Relaxed structures from a DFT study of Al on La's site next to Zr on La's site in La2O3 (P-3m1)

They can include metastable forms and reference structures, such as a clean host or a free molecule. Learned potentials proposed many of the starting structures, and made any amorphous part.

A periodic cell (AlLa94O144Zr, charge +1), relaxed in r2SCAN:
240
Lattice="-11.8057 0 -12.2535 11.8057 0 -12.2535 -11.8057 -13.632 0" pbc="T T T"
O -3.966 -4.568 -23.619
La -5.924 -5.746 -22.954
La -7.973 -9.246 -22.878
O -3.994 -6.87 -21.468
O -7.902 -6.83 -21.428
O -5.904 -3.418 -21.437
O -1.998 -3.392 -21.432
O -10.005 -9.855 -21.301
O -0.308 -0.183 -21.343
La -7.919 -11.423 -20.009
La -11.788 -11.349 -19.952
La -7.883 -4.568 -19.957
La -9.856 -7.955 -19.891
La -5.948 -7.974 -19.935
La -3.984 -4.529 -19.938
La -0.065 -4.532 -19.931
La 1.992 -1.17 -19.923
La -1.979 -1.125 -19.887
O -9.85 -12.532 -19.312
O -5.93 -12.494 -19.254
O -7.868 -9.162 -19.278
O -3.979 -9.114 -19.283
O -5.92 -5.706 -19.272
O -2.015 -5.673 -19.283
O -13.784 -12.456 -19.21
O -11.852 -9.096 -19.179
O -9.85 -5.637 -19.239
O -3.985 -2.289 -19.225
O 0 -2.302 -19.201
O -11.794 -11.371 -17.459
O -7.897 -11.401 -17.495
O -3.939 -11.374 -17.472
O -15.773 -11.315 -17.476
O -5.931 -7.967 -17.486
O -2.018 -7.949 -17.522
O -7.866 -4.551 -17.49
O -0.036 -4.582 -17.465
O -3.978 -4.539 -17.46
O -5.95 -1.115 -17.487
O -9.827 -7.95 -17.425
O 1.969 -1.157 -17.434
O -2.01 -1.115 -17.361
La -17.742 -12.47 -16.922
La -7.873 -2.332 -16.871
La -9.842 -12.515 -16.813
La -5.931 -12.488 -16.816
La -13.777 -12.441 -16.81
La -11.8 -9.094 -16.793
La -7.881 -9.142 -16.827
La -3.978 -9.099 -16.823
La -9.841 -5.68 -16.806
La -5.928 -5.717 -16.816
La -2.026 -5.68 -16.819
La 1.921 -5.701 -16.838
La -3.99 -2.28 -16.81
La -0.013 -2.288 -16.802
La 3.926 -2.333 -16.776
O -13.798 -10.194 -15.355
O -11.798 -13.61 -15.257
O -7.883 -13.607 -15.255
O -19.674 -13.186 -15.308
O -9.821 -10.242 -15.294
O -5.924 -10.234 -15.335
O -1.92 -10.224 -15.346
O 0.008 -6.913 -15.33
O -11.8 -6.767 -15.319
O -7.859 -6.781 -15.289
O -3.959 -6.834 -15.335
O -1.996 -3.452 -15.297
O 1.952 -3.471 -15.322
O -9.808 -3.324 -15.34
O -5.964 -3.33 -15.304
O -3.848 -13.595 -15.233
O -15.933 -13.528 -15.21
Zr -19.635 -11.333 -14.1
La 0.11 -11.406 -13.852
La -9.817 -1.014 -13.856
La -15.853 -11.417 -13.772
La -11.819 -11.359 -13.802
La -7.868 -11.356 -13.782
La -3.882 -11.39 -13.787
La -1.928 -7.995 -13.802
La 2.028 -8.029 -13.812
La -13.814 -7.949 -13.807
La -9.835 -7.912 -13.81
La -5.899 -7.93 -13.802
La 0.007 -4.569 -13.811
La 3.935 -4.571 -13.803
La -11.806 -4.477 -13.783
La -7.864 -4.475 -13.802
La -3.922 -4.527 -13.802
La -5.917 -1.056 -13.807
La -1.967 -1.133 -13.824
La 1.964 -1.119 -13.804
La 5.906 -1.135 -13.811
O -13.838 -12.473 -13.177
O -21.292 -12.287 -13.15
O 0.053 -9.194 -13.176
O -15.809 -9.137 -13.193
O -11.816 -9.065 -13.169
O -3.924 -9.102 -13.158
O -13.763 -5.665 -13.155
O -1.967 -5.717 -13.163
O 1.972 -5.75 -13.181
O -9.836 -5.625 -13.15
O -5.907 -5.646 -13.153
O -0.011 -2.287 -13.173
O 3.934 -2.295 -13.169
O 7.88 -2.286 -13.178
O -7.926 -2.152 -13.174
O -3.968 -2.237 -13.188
O -9.845 -12.481 -13.114
O -5.877 -12.489 -13.132
O -1.83 -12.443 -13.125
O -18.09 -12.291 -13.061
O -7.872 -9.068 -13.13
O 5.881 -5.771 -13.143
O -11.69 -2.169 -13.13
Al -21.561 -12.451 -11.367
O -15.855 -11.433 -11.384
O -11.843 -11.353 -11.367
O -3.863 -11.39 -11.35
O -17.82 -8.036 -11.366
O -13.833 -7.958 -11.382
O -1.912 -7.997 -11.369
O 2.021 -7.993 -11.438
O -9.847 -7.896 -11.364
O -5.88 -7.927 -11.357
O 0.01 -4.565 -11.377
O 3.928 -4.57 -11.371
O -11.814 -4.459 -11.351
O -3.912 -4.521 -11.374
O -7.867 -4.447 -11.374
O -5.891 -1.078 -11.431
O -1.977 -1.134 -11.407
O 1.96 -1.137 -11.368
O 5.912 -1.146 -11.375
O 9.838 -1.146 -11.437
O 0.448 -11.622 -11.319
O -7.857 -11.348 -11.302
O -9.833 -0.621 -11.32
La -13.825 -12.499 -10.714
La -9.862 -12.491 -10.705
La -5.853 -12.504 -10.709
La -1.835 -12.535 -10.68
La 0.081 -9.182 -10.686
La -15.797 -9.133 -10.714
La -11.825 -9.064 -10.731
La -3.911 -9.101 -10.724
La -7.871 -9.044 -10.714
La -13.764 -5.659 -10.717
La -1.961 -5.713 -10.716
La 1.966 -5.731 -10.714
La -9.832 -5.607 -10.717
La -5.912 -5.629 -10.709
La -0.016 -2.28 -10.716
La 3.935 -2.284 -10.717
La 7.894 -2.278 -10.71
La -3.948 -2.245 -10.706
La -11.76 -2.13 -10.682
La -7.901 -2.145 -10.679
La -17.874 -12.512 -10.631
O -20.157 -11.657 -10.639
O -1.8 -10.316 -9.275
O -9.829 -3.219 -9.28
O -17.753 -10.285 -9.242
O -13.855 -10.239 -9.238
O -9.898 -10.165 -9.235
O -5.827 -10.191 -9.217
O -11.852 -6.773 -9.231
O -3.889 -6.797 -9.202
O 0.024 -6.846 -9.207
O -7.859 -6.717 -9.238
O -5.874 -3.384 -9.178
O -1.953 -3.377 -9.19
O 1.959 -3.412 -9.2
O 3.939 -0.056 -9.208
O -3.924 -0.035 -9.169
O -0.047 -0.007 -9.224
O 7.927 -0.036 -9.21
O -7.613 -0.351 -9.01
La -7.853 -11.338 -7.813
La -15.77 -11.39 -7.677
La -3.909 -11.364 -7.705
La -11.825 -11.335 -7.731
La -5.846 -7.95 -7.724
La -13.851 -7.943 -7.726
La -9.873 -7.929 -7.742
La -1.91 -7.915 -7.688
La -3.894 -4.533 -7.67
La 0.026 -4.51 -7.685
La 5.891 -1.154 -7.713
La -1.952 -1.122 -7.67
La 1.988 -1.132 -7.723
La -7.836 -4.575 -7.647
La -5.9 -1.186 -7.607
O -7.868 -9.031 -7.163
O -9.85 -12.474 -7.149
O -5.874 -12.498 -7.131
O -11.862 -9.052 -7.08
O -3.863 -9.081 -7.065
O -9.864 -5.644 -7.058
O -13.769 -12.472 -7.014
O -5.864 -5.684 -7.006
O -1.93 -5.661 -7.012
O 3.93 -2.3 -7.036
O 0.027 -2.245 -7.011
O -7.885 -2.364 -6.893
O -3.863 -2.297 -6.943
O -7.854 -11.325 -5.467
O -11.775 -11.306 -5.255
O -9.866 -7.975 -5.282
O -5.867 -8 -5.254
O -1.957 -7.909 -5.221
O -7.863 -4.651 -5.157
O -3.908 -4.553 -5.183
O 0.018 -4.501 -5.219
O -1.92 -1.095 -5.173
O 2.023 -1.092 -5.245
O -5.886 -1.161 -5.11
La -9.784 -12.439 -4.691
La -7.875 -9.098 -4.687
La -13.76 -12.447 -4.581
La -11.887 -9.033 -4.644
La -3.853 -9.046 -4.604
La -5.845 -5.718 -4.553
La 0.053 -2.251 -4.578
La -1.915 -5.655 -4.546
La -3.883 -2.275 -4.535
O -3.946 -6.856 -3.06
O -11.639 -13.521 -3.004
O -9.464 -10.41 -3.05
O -6.276 -10.422 -3.011
O -7.874 -7.051 -2.961
O -5.9 -3.499 -3.013
O -1.895 -3.361 -3.029
La -1.959 -1.127 -1.563
La -6.005 -8.04 -1.509
La -3.971 -4.571 -1.541
O -7.889 -9.524 -0.796

A periodic cell (AlLa94O144Zr, charge -1), relaxed in r2SCAN:
240
Lattice="-11.8057 0 -12.2535 11.8057 0 -12.2535 -11.8057 -13.632 0" pbc="T T T"
O -3.986 -4.547 -23.627
La -7.961 -9.249 -22.978
La -5.943 -5.721 -22.951
O -7.912 -6.806 -21.417
O -4.02 -6.791 -21.438
O -2.024 -3.447 -21.412
O -9.838 -9.945 -21.34
O -0.245 -0.17 -21.324
La -11.779 -11.391 -19.961
La -7.898 -11.391 -19.961
La 1.967 -1.141 -19.972
La -9.839 -7.967 -19.925
La -5.97 -7.906 -19.925
La -0.043 -4.559 -19.941
La -7.909 -4.497 -19.88
La -3.975 -4.547 -19.922
La -1.951 -1.157 -19.924
O -9.839 -12.526 -19.288
O -4.008 -9.091 -19.349
O -2.01 -5.687 -19.26
O -3.96 -2.305 -19.254
O -13.762 -12.489 -19.24
O -5.916 -12.489 -19.24
O -11.829 -9.114 -19.232
O -7.848 -9.114 -19.232
O -9.839 -5.66 -19.189
O -5.973 -5.656 -19.216
O 0.025 -2.32 -19.232
O -11.788 -11.38 -17.471
O -7.889 -11.38 -17.471
O -15.701 -11.33 -17.525
O -3.976 -11.33 -17.525
O -2.002 -7.977 -17.527
O -5.914 -7.921 -17.477
O -0.018 -4.596 -17.468
O -5.861 -1.121 -17.531
O 1.967 -1.146 -17.469
O -9.839 -7.968 -17.449
O -3.967 -4.557 -17.441
O -7.931 -4.462 -17.356
O -1.961 -1.148 -17.43
La -17.695 -12.468 -16.89
La -13.763 -12.49 -16.825
La -9.839 -12.517 -16.814
La -5.914 -12.49 -16.824
La -11.816 -9.106 -16.812
La -7.861 -9.106 -16.811
La -3.971 -9.082 -16.845
La -9.839 -5.746 -16.792
La -5.962 -5.659 -16.773
La -2.003 -5.705 -16.819
La 1.967 -5.694 -16.846
La -3.939 -2.281 -16.827
La 0.011 -2.307 -16.823
La 3.923 -2.307 -16.823
La -7.852 -2.142 -16.779
O -19.433 -13.489 -15.504
O -15.743 -13.581 -15.276
O -11.788 -13.625 -15.265
O -7.889 -13.625 -15.265
O -3.934 -13.581 -15.276
O -13.778 -10.208 -15.316
O -9.839 -10.238 -15.27
O -5.899 -10.208 -15.316
O -1.962 -10.244 -15.328
O -0.004 -6.916 -15.315
O -11.81 -6.829 -15.341
O -7.867 -6.829 -15.341
O -3.932 -6.845 -15.305
O -1.955 -3.458 -15.3
O 1.967 -3.446 -15.33
O -5.916 -3.309 -15.278
O -9.839 -2.967 -15.017
La -19.681 -11.458 -13.956
La 0.003 -11.458 -13.956
La -15.754 -11.36 -13.787
La -3.923 -11.36 -13.787
La -11.801 -11.344 -13.785
La -7.876 -11.344 -13.785
La -1.925 -8.006 -13.794
La 1.967 -8.016 -13.834
La -13.791 -7.923 -13.798
La -9.839 -7.934 -13.802
La -5.886 -7.923 -13.798
La 0.008 -4.565 -13.81
La 3.927 -4.565 -13.81
La -3.901 -4.544 -13.803
La -11.79 -4.415 -13.752
La -7.888 -4.414 -13.752
La -5.83 -1.084 -13.836
La -1.939 -1.123 -13.804
La 1.967 -1.124 -13.798
La 5.873 -1.123 -13.804
Zr -9.839 -1.487 -13.54
O -21.644 -12.862 -13.446
O -9.839 -5.665 -13.241
O 1.967 -5.732 -13.18
O -13.767 -5.639 -13.18
O -5.91 -5.639 -13.18
O -3.89 -2.271 -13.158
O 7.824 -2.271 -13.158
O -11.794 -2.019 -13.21
O -7.883 -2.019 -13.21
O -13.777 -12.479 -13.124
O -9.839 -12.487 -13.113
O -5.9 -12.479 -13.124
O -17.752 -12.44 -13.1
O -1.925 -12.44 -13.1
O 0.015 -9.228 -13.148
O -15.755 -9.092 -13.124
O -11.816 -9.062 -13.131
O -7.861 -9.062 -13.131
O -3.922 -9.092 -13.124
O -1.945 -5.729 -13.147
O 5.879 -5.729 -13.147
O 0.006 -2.289 -13.148
O 3.928 -2.289 -13.148
Al -21.644 -12.576 -11.637
O -20.129 -11.657 -11.432
O 0.452 -11.657 -11.432
O 1.967 -7.991 -11.417
O -13.816 -7.931 -11.351
O -5.862 -7.931 -11.351
O 0.023 -4.558 -11.369
O 3.911 -4.558 -11.369
O -11.895 -4.485 -11.373
O -7.783 -4.485 -11.373
O -3.886 -4.547 -11.374
O -5.886 -1.157 -11.401
O 9.82 -1.157 -11.401
O 1.967 -1.14 -11.353
O -15.788 -11.378 -11.321
O -3.889 -11.378 -11.321
O -11.814 -11.331 -11.334
O -7.863 -11.331 -11.334
O -17.789 -8.014 -11.336
O -1.888 -8.014 -11.336
O -9.839 -7.863 -11.35
O -1.957 -1.128 -11.347
O 5.892 -1.128 -11.347
O -9.839 -0.679 -11.295
La -9.839 -5.514 -10.781
La -17.822 -12.552 -10.69
La -1.855 -12.552 -10.69
La -13.795 -12.482 -10.688
La -9.839 -12.489 -10.689
La -5.883 -12.482 -10.688
La 0.09 -9.249 -10.725
La -15.776 -9.103 -10.701
La -3.901 -9.103 -10.701
La -11.811 -9.036 -10.705
La -7.866 -9.036 -10.705
La -1.929 -5.721 -10.698
La 1.967 -5.734 -10.701
La -13.802 -5.642 -10.704
La -5.875 -5.642 -10.704
La -3.943 -2.27 -10.702
La -0.001 -2.282 -10.696
La 3.936 -2.282 -10.696
La 7.877 -2.27 -10.702
La -11.717 -2.172 -10.729
La -7.96 -2.172 -10.729
O -17.91 -10.365 -9.301
O -1.767 -10.365 -9.301
O -9.839 -3.309 -9.254
O -11.791 -13.628 -9.202
O -7.886 -13.628 -9.202
O -13.805 -10.188 -9.218
O -9.839 -10.17 -9.211
O -5.872 -10.188 -9.218
O -11.853 -6.751 -9.198
O -7.825 -6.751 -9.198
O -3.852 -6.791 -9.184
O 0.041 -6.806 -9.163
O -5.847 -3.447 -9.159
O -1.926 -3.412 -9.17
O 5.86 -3.412 -9.17
O -3.983 -0.024 -9.197
O 7.917 -0.024 -9.197
O 1.967 -3.416 -9.144
O -7.626 -0.17 -9.07
La -15.785 -11.381 -7.705
La -3.892 -11.381 -7.705
La -11.81 -11.331 -7.725
La -7.867 -11.331 -7.725
La -13.82 -7.95 -7.716
La -5.857 -7.95 -7.717
La -9.839 -7.912 -7.742
La -1.901 -7.906 -7.672
La -7.828 -4.559 -7.688
La -3.896 -4.547 -7.669
La -5.921 -1.157 -7.671
La -1.977 -1.143 -7.697
La 1.967 -1.107 -7.69
La 5.911 -1.143 -7.697
La 0.038 -4.497 -7.627
O -13.794 -12.474 -7.097
O -9.839 -12.461 -7.063
O -5.883 -12.474 -7.097
O -3.863 -9.091 -7.096
O -11.821 -9.045 -7.086
O -7.857 -9.045 -7.086
O -9.839 -5.651 -7.049
O -5.862 -5.687 -7.006
O -1.899 -5.656 -6.962
O -7.896 -2.32 -6.978
O -3.911 -2.305 -7.001
O -0.002 -2.233 -6.996
O 3.936 -2.233 -6.996
O -11.799 -11.318 -5.307
O -7.878 -11.318 -5.307
O -9.839 -7.953 -5.282
O -5.869 -7.977 -5.274
O -2.011 -1.121 -5.277
O 1.967 -1.081 -5.259
O -1.958 -7.921 -5.224
O -7.854 -4.596 -5.214
O -3.905 -4.557 -5.188
O -5.911 -1.148 -5.176
O 0.059 -4.462 -5.102
La -13.788 -12.468 -4.637
La -9.839 -12.477 -4.599
La -11.82 -9.069 -4.634
La -7.858 -9.069 -4.634
La -3.901 -9.082 -4.592
La -5.869 -5.705 -4.565
La -3.933 -2.281 -4.574
La -1.91 -5.659 -4.52
La -0.019 -2.142 -4.525
O -12.05 -13.489 -3.25
O -9.839 -10.284 -3.089
O -5.909 -10.244 -3.075
O -7.867 -6.917 -3.062
O -3.939 -6.845 -3.052
O -5.917 -3.459 -3.046
O -1.955 -3.31 -3.025
La -2.041 -1.084 -1.582
La -5.946 -8.006 -1.54
La -3.971 -4.544 -1.549
O -7.886 -9.228 -0.894
